Computed values

Cu3 Ga2 La2 (space group C2/m) | r²SCAN | width of the hyperbolic frequency range 0.00 eV | mean imaginary part of the interband dielectric function from 800 to 2500 nm 42
Ba10 Bi3 Sb3 (space group P-62m) | r2SCAN+rVV10 | pressure derivative of the band gap 78.3 meV/GPa | calculated V(dE_g/dV) -2.03 eV | calculated change in the smallest direct energy gap per unit volumetric strain -0.34 eV | slope of ln(magnetic moment) vs. ln(volume) 0.05 | bulk modulus 25.9 GPa
Cu1 In2 Rh3 (space group P4/mmm) | r²SCAN | Rh 4d PDOS at EF (states/eV/Rh atom) 0.73 | Cu 3d PDOS at EF (states/eV/Cu atom) 0.37 | In 5s PDOS at EF (states/eV/In atom) 0.012 | In 5p PDOS at EF (states/eV/In atom) 0.11
Cu1 Hf1 Zr1 (space group P4/mmm) | r²SCAN | absorptive part of the interband relative permittivity at 3 eV 15 | absorptive part of the interband relative permittivity at 5 eV 10